According to r2SCAN+rVV10//rev-vdW-DF2, the reaction HMe-amd* → Me-amd* + H* on Co(0001) (HMe-amd: N,N'-dimethylacetamidine, Me-amd: N,N'-dimethylacetamidinate) (remark: the same calculation in rev-vdW-DF2 missed its lab check) has an activation barrier from the adsorbed reactant of 0.66 eV and an energy of the transition state relative to the gas-phase reactant of -1.11 eV. According to DD-PBE0 on r2SCAN geometries, Au interstitial in hydrogenated amorphous silicon carbonitride (a-SiCN:H, 39 at.% H) (charge state +3, EF at midgap, averaged over the lowest-energy site of each cell) (remark: not checked against measurements; the glass is a bond-switching model; charge or spin leaves the guest in some cells; this method may prefer other sites) has a solution energy (against a free Au atom) of 4.00 eV. At the HSE06 level, a substitutional As impurity at the Cd site in CdMg3Te4 (space group P-43m, No. 215) (atomically ordered alloy) (remark: a charge may not be stable; a further charge may be stable) shows a highest stable charge of 1 e. At the level of a collision-limit estimate on PBE0-D3(BJ), the gas-phase reaction Ti(vinyl)(OMe)3 → Ti(OMe)3 + vinyl (remark: not checked against measurements) shows a log10 of an upper bound on the high-pressure rate constant in s⁻¹ (200 °C) of -9.5, a log10 of an upper bound on the high-pressure rate constant in s⁻¹ (300 °C) of -4.4 and a log10 of an upper bound on the high-pressure rate constant in s⁻¹ (400 °C) of -0.8. At the r2SCAN level, an In atom (bonded to 6 O; 3.30 Å from the defect) at an O vacancy with one H 3.7 Å away (charge +1; as H on metal; the missing O was bonded to 3 In and 1 Zn; the metals nearest to the vacant site are Zn at 1.6 Å, In at 2.1 Å, In at 2.6 Å, Zn at 3.0 Å and In at 3.0 Å) in amorphous In-Ga-Zn oxide (In:Ga:Zn = 5:1:3) (remark: not checked against measurements; a learned potential made the glass; without the cell's charged background, about 0.2 eV higher per unit of positive charge; with the core hole its sign may differ) shows an initial-state In 1s binding-energy shift (relative to its element's mean in the defect-free film) of 0.27 eV and an initial-state In 1s binding-energy shift (relative to the same atom without the defect) of 0.02 eV. At the r2SCAN-D4//ωB97X-D3(BJ) level, an intermediate of the gas-phase protolysis Co(EtCp)2 + HCl → Co(EtCp)Cl + EtCpH (doublet, whose only reacting bonds are the old Co-C and the new H-C; EtCpH: 1-ethylcyclopentadiene) (remark: not checked against measurements) shows an enthalpy at 298 K relative to the separated reactants of 44.6 kJ/mol. According to r2SCAN ΔSCF on r2SCAN+rVV10 geometries, a C atom (in C4H10Ga; bonded to 3 H and C; 2.4 Å above the adsorbate-free surface's top heavy atom) of reacted GaEt3 (split into C4H10Ga (on O) and C2H5 (on Ga)) on bare β-Ga2O3 (010) surface (at a coverage of 0.73/nm²) (remark: not checked against measurements; the surface is metastable, as it has a lower form; other products may be lower) has a core-level C 1s binding-energy shift (relative to C bonded to 3 H and C in gaseous GaEt3) of -0.22 eV, an initial-state part of the C 1s shift (relative to C bonded to 3 H and C in gaseous GaEt3) of 0.92 eV and a final-state (screening) part of the C 1s shift (relative to C bonded to 3 H and C in gaseous GaEt3) of -1.14 eV. At the PBEsol level, Ag migration by the vacancy mechanism in Ni (space group Fm-3m) (path: the lowest for long-range travel, on Ni's site, paired with a vacancy of Ni) (remark: the same calculation in RPBE missed its lab check) shows a lowest principal value of the saddle's elastic dipole less the ground state's orientation average (positive if it expands the crystal) of -2.1 eV, a middle principal value of the saddle's elastic dipole less the ground state's orientation average (positive if it expands the crystal) of 0.7 eV and a highest principal value of the saddle's elastic dipole less the ground state's orientation average (positive if it expands the crystal) of 8.5 eV. At the r2SCAN ΔSCF on r2SCAN+rVV10 geometries level, a surface Ni atom (bonded to 4 Si, and to C of the adsorbate; 0.1 Å above the adsorbate-free surface's top heavy atom) beside intact adsorbed CpH on clean NiSi(010) surface (indexed in Pnma with b as the shortest axis) (at a coverage of 0.89/nm²) (remark: its lab check passed, but had no case like this; the thin slab distorts; the surface is metastable, as it has a lower form) shows a core-level Ni 2p3/2 binding-energy shift (relative to the substrate's own line) of -0.82 eV, an initial-state part of the Ni 2p3/2 shift (relative to the substrate's own line) of -0.81 eV and a final-state (screening) part of the Ni 2p3/2 shift (relative to the substrate's own line) of -0.01 eV. At the r2SCAN level, the complex formed by interstitial H and a Se vacancy in 2H-tungsten diselenide (2H polytype, at the measured lattice, charge 0, Cs symmetry, local vibrational mode: the highest of 3) shows an isotope shift of the harmonic wavenumber (D in place of the defect's H) of -349.0 cm-1 and a harmonic H/D wavenumber ratio (D in place of the defect's H) of 1.411. At the optB88-vdW//rev-vdW-DF2 level, the reaction Hf(CH3OH)(MeCp)2N* → Hf(MeCp)2N* + CH3OH* on Hf/N-terminated HfN(100) (remark: this method puts whole depositions too far uphill; an adsorbate's ring lies on the surface, and has nearly left its metal) shows a reaction energy (each species adsorbed separately) of -0.42 eV. At the r2SCAN molecular dynamics level, the recoil ejection of F from the surface of AlN(0001) with three F for every four top Al atoms (fluorine at the very top of the slab, attached through 1 F–Al bond, recoiling perpendicularly outward, 0 K, 1.00 nm² cell) (remark: not checked against measurements; the fragment may still share charge with the slab where its flight was stopped) shows an outward kinetic energy left to the F once it has escaped (estimated after a recoil of 8.022 eV) of 0.41 eV. According to r2SCAN, molybdenum on the aluminum site near the interface of a-Al2O3 on a-InGaZnO4 (0.6 Å into the amorphous Al2O3 from interface 2, at a site bonded to 4 O, Fermi level at the VBM of amorphous InGaZnO4, against bcc Mo and fcc Al) (remark: one site in one model; not converged with the cell's size; not checked against measurements) has a formation energy (charge +1) of 2.98 eV. At the HSE06 level, the complex formed by a substitutional Hf impurity at the Y site and a substitutional Al impurity at the Y site in cubic yttrium oxide (space group Ia-3, No. 206) (charge 0, spin 1/2, on the Y site with 6 O at a mean 2.28 Å and the Y site with 6 O at a mean 2.28 Å, about C1 symmetry, nucleus: Y with 6 O at 2.24 to 2.38 Å, 3.79 Å from the atom with the most spin) (remark: hardly checked against measurements for such a metal; the orbital term is left out, and may be large; the isotropic part lacks core polarization) shows an isotropic ⁸⁹Y hyperfine coupling a of -16.8 MHz and an axial ⁸⁹Y hyperfine coupling b (A∥ = a + 2b) of -2.26 MHz. At the r2SCAN level, CoSi2 (cobalt disilicide) (space group Fm-3m, No. 225) (cubic fluorite, shear plane (111), shear direction [1-10], all other σij = 0) (remark: past the first instability in r2SCAN) shows a strain normal to the plane (at 35% shear strain) of -5.2 %, a strain normal to the plane (at 36.8% shear strain) of -5.4 %, a strain normal to the plane (at 38.5% shear strain) of -5.7 % and a strain normal to the plane (at 42% shear strain) of -3.6 %. According to HSE06 ΔSCF on r2SCAN+rVV10 geometries, a Si atom (in Cl5Si2; bonded to 3 Cl and Si) of the adsorbed product of the step O-H* + Si2Cl6 → O-Si(SiCl3)Cl2* + HCl (SiCl3 = trichlorosilyl) on hydroxylated rutile SnO2(110), 4.7 OH_t and 4.7 OH_b per nm² (at a coverage of 0.78/nm²) (remark: not checked against measurements; the product may have lower forms) has a core-level Si 2p3/2 binding-energy shift (relative to Si bonded to 3 Cl and Si in gaseous Si2Cl6) of -1.21 eV. At the TASK on r2SCAN geometries level, GaAlAs2 (space group P-4m2) in which Si replaces 6.25% of the Al atoms (6.8×10²⁰ cm⁻³) (ordered alloy, periodic dopants in charge state q = 0, undoped lattice parameters from r2SCAN, w/o SOC) (remark: the same calculation in HSE06 missed its lab check; the sampled k-points may miss some valleys) shows an optical effective mass (undoped host with as many electrons in jellium) of 0.337 m_e and a unscreened plasma energy (undoped host with as many electrons in jellium) of 1.67 eV. According to rev-vdW-DF2, the band of the O-H stretch of OH bonded to Hf and Si (one mode per cell) at the reacting site before the step Hf-O-H* + ZnEt2 → Hf-O-ZnEt* + C2H6 (earlier: HfCl4 binds at O-H and loses Cl as HCl, then H2O replaces the grafted group's Cl with OH, releasing HCl (three times)) on α-cristobalite SiO2(101) with 4.9 single silanols per nm² (1.6 nm² cell) (remark: such values missed their lab check in r2SCAN+rVV10) has a harmonic wavenumber of 3574 cm-1. According to r2SCAN on r2SCAN+rVV10 geometries, a C atom (in CH3ClSi; bonded to 3 H and Si) of reacted SiMeCl3 (split into CH3ClSi (on O and Ru) and 2 × Cl (on Ru)) on (2×2)-O_hcp/Ru(0001) at θ_O = 0.25 (at a coverage of 0.99/nm²) (remark: other products may be lower) has a Bader charge of C (ground state) of -0.79 e, a Bader charge of C (with the core hole, counting its charge) of -1.40 e and an adsorbate's gain of Bader electrons with the core hole (which overstates the charge transfer) of 0.74. According to one-shot HSE06 on r2SCAN+rVV10 orbitals and geometries, a free-standing (111) film of 5 cation layers cut from cubic P-43m ZrO2 (at -4.5% biaxial strain, bare, held to its symmetry) (remark: not checked against measurements; keeps its phase only while its symmetry is held) has a surface energy (mean of both faces, relative to the equally strained crystal) of 0.69 J/m² and an energy relative to the bulk monoclinic (P21/c) phase without strain of 400.4 meV per cation. At the RPBE on r2SCAN geometries level, Mn diffusion via vacancies in Nb4N3 (space group I4/mmm, No. 139) (substituting for Nb, as a complex with a vacant Nb site) (remark: not checked against measurements; activation energies built on it missed their lab check) shows a migration barrier (within the (001) plane) of 3.05 eV, a upper bound on the migration barrier (in all three dimensions) of 3.36 eV and a top of the highest hop in which the guest moves (above the lowest guest-vacancy pair) of 0.89 eV. According to r2SCAN+rVV10//rev-vdW-DF2, the reaction Al(CH3)3Cl* → Al(CH3)3* + Cl* on Al-terminated Ni2Al3(10-11) (remark: the same calculation in rev-vdW-DF2 missed its lab check; the saddle has no imaginary mode on a rigid slab; an earlier saddle may be higher) has an activation barrier from the adsorbed reactant of 0.09 eV. At the HSE06 level, the complex formed by a substitutional Cl impurity at the C site and a substitutional Be impurity at the Si site in 4H-silicon carbide (at the h site of C and the k site of Si, spin moment 1 μB in charge state 0 and 0 μB in charge state -1) (remark: depends on the cell's size) shows a mass-weighted displacement ΔQ between the charge states (0/-1) of 1.02 amu^½ Å and a largest displacement of an atom between the charge states (0/-1) of 0.14 Å. At the HSE06 ΔSCF level, a C atom (bonded to 4 Si at 1.84 to 1.92 Å; 3.1 Å from the defect's centre; 1.9 Å into the 4H-SiC from the interface) at a C vacancy (charge +2; 3.7 Å into the 4H-SiC from the interface) in a stack of SiO2-covered 4H-SiC(1-100) (remark: atoms' shifts narrowly missed their lab check; one small model of the interface) shows a core-level C 1s binding-energy shift (relative to the same atom without the defect) of 1.13 eV. At the r2SCAN+rVV10 level, the band of the symmetric Si-Cl stretch of Cl bonded to Si (mixed with the skeletal bend at Si bonded to two Cl, O and Si; the 3rd highest in wavenumber of 3 such; one mode per cell) at the reacting site before the step O-Si(SiCl3)Cl2* + H2O → O-Si(SiCl3)Cl(OH)* + HCl (earlier: Si2Cl6 binds at O-H and loses Cl as HCl; SiCl3 = trichlorosilyl) on a-InGaZnO4 surface at a coverage of 6.9 OH/nm² (in-plane cell area of 1.2 nm²) (remark: not checked against measurements; one small patch, and a learned potential made the glass) shows an infrared intensity (per cell, field normal to the surface) of 14 km/mol. At the HSE06 on r2SCAN+rVV10 geometries level, Y/Ta co-doped orthorhombic Pbcn Hf0.5Zr0.5O2 with 6.25% Y and 6.25% Ta on the cation sites (in-plane lattice fixed to the polar phase's (001) plane at -2% biaxial strain, most stable orientation of this phase, one Hf14Zr14Y2Ta2O64 special quasirandom structure) (remark: not checked against measurements) shows a calculated band gap (counting any defect levels) of 5.85 eV. At the HSE06 level, Os on Hf's site in monoclinic HfO2 (space group P21/c) (charge +1, spin 3/2, about C1 symmetry, nucleus: O with 1 Os at 1.95 Å and 2 Hf at 2.19 to 2.22 Å, 1.95 Å from the atom with the most spin) shows a principal ¹⁷O hyperfine value (smallest in size) of -3.58 MHz, a principal ¹⁷O hyperfine value (middle in size) of 6.54 MHz, a principal ¹⁷O hyperfine value (largest in size) of -13.7 MHz and a core-polarization part of the isotropic ¹⁷O hyperfine coupling of 6.81 MHz. At the PBEsol on HSE06 geometries level, a substitutional Ir impurity at the Si site in β-silicon nitride (charge 0, spin 1/2, about Cs symmetry, nucleus: Si with 4 N at 1.69 to 1.74 Å, 3.13 Å from the atom with the most spin, mean of 2 alike) shows a net spin on the atom (in its Voronoi cell) of 0.013 electrons. At the r2SCAN+rVV10 level, the band of the skeletal bend at CH bonded to two C, Ir and Pt (the higher in wavenumber of 2 such; one mode per cell) at the reacting site after the step Pt(MeCp)Me3 → C9H15Pt* + H* (Pt(MeCp)Me3 dissociates at a C-H bond of the ring's methyl) on bare iridium (111) substrate (in-plane cell area of 1.0 nm²) (remark: such values missed their lab check in r2SCAN+rVV10; the product may have lower forms) shows a harmonic wavenumber of 898 cm-1. According to r2SCAN, an O atom (bonded to 3 Ga; 3.84 Å from the defect) at interstitial H (charge -1; as a hydroxyl; nearest metals Ga at 2.5 Å, Ga at 2.6 Å, In at 2.6 Å, Ga at 2.8 Å and In at 2.8 Å) in amorphous InGaO_x (In/Ga = 1/2) (remark: not checked against measurements; a learned potential made the glass; metals trap two of the electrons, and in HSE06 such forms are almost never as stable as charge +1; includes a lasting rearrangement of the glass; without the cell's charged background, about 0.2 eV higher per unit of positive charge; with the core hole its sign may differ) has an initial-state O 1s binding-energy shift (relative to its element's mean in the defect-free film) of 0.15 eV and an initial-state O 1s binding-energy shift (relative to the same atom without the defect) of 0.04 eV. According to r2SCAN, Na dissolved in IrSi (iridium monosilicide) (space group Pnma, No. 62) (chemical potentials bounded by the elemental phases or spontaneous vacancy formation, competing compounds not considered) (remark: not checked against measurements) has an equilibrium activation energy of diffusion as an interstitial, from its most stable site (Ir-rich) of 2.94 eV and an equilibrium activation energy of diffusion as an interstitial, from its most stable site (Si-rich) of 4.22 eV. At the r2SCAN on r2SCAN+rVV10 geometries level, an O atom (bonded to C; one of 6 alike) of intact adsorbed dicobalt hexacarbonyl tert-butylacetylene on bare Cu(111) slab (at a coverage of 0.67/nm²) (remark: partly dissociated, with a bond stretched by over 18%) shows a Bader charge of O (ground state) of -1.16 e, a Bader charge of O (with the core hole, counting its charge) of -0.75 e, an adsorbate's gain of Bader electrons with the core hole (which overstates the charge transfer) of 0.84 and a range of the initial-state O 1s shifts over the like atoms (highest less lowest) of 0.44 eV.